{"compound": "RhCo6Ni2Al3", "space_group": "Fmmm", "system": "Al_Co^× (next to 4 Al, 4 Co, 2 Ni and 2 Rh), relative to the pure elements, supercell of 36 atoms", "method": "DFT (PBEsol)", "remark": "doubtful: it relaxed to a cell whose proportions differ from the given one's by over 8%", "E_form [eV]": -0.86}
{"compound": "Ag2CuAl4", "space_group": "Imm2", "system": "V_Al^× (next to 2 Ag and 10 Al), supercell size: 35 atoms", "method": "r2SCAN meta-GGA", "density of electronic states g(E) within roughly 0.4 eV on either side of the Fermi level [states/eV per atom]": 0.316}